| Compound | Symmetry | Case | Method | Remark | Result |
|---|---|---|---|---|---|
| Rb2TeBr4I2 | C2/m | - | LDA | - | hole eff. mass (directional harmonic avg.) 1.375 m_e |
| HfTiSn2C4 | P3m1 | - | PBEsol | - | formation energy from the elements 0.34 eV per atom |
| dimolybdenum carbide | R-3m | - | GAM | - | volume 12.2 Å³/atom |
| NbPt2 | Immm | uniaxial [010] strain of +2% | HISS | - | softest optical mode frequency at q = 0 (negative if unstable) 106.1 cm-1 |
| SiSeO | I212121 | - | PET-MAD-S 1.6 (machine-learned potential) | doubtful: the cell and its end members may not have kept one structure | E_mix (ref. SiO2 and SiSe2, both I-42d) 148.3 meV per atom |
| Zr3AlC | Pm-3m | - | HSE06 | - | theoretical band gap 0.00 eV |
| SrPd2Zn | R-3m | - | PBEsol | - | softest optical mode frequency at q = 0 (negative if unstable) 76.01 cm-1; ab-plane electron-phonon resistivity at 300 K 5.484 μΩ·cm; ρc (phonon-limited, 300 K) 13.82 μΩ·cm; electron-phonon coupling constant λ 0.148; electron MFP at 300 K 24.33 nm |
| Ca2MgNSb | P4/mmm | - | MS1 | - | formation energy from the elements -0.94 eV per atom |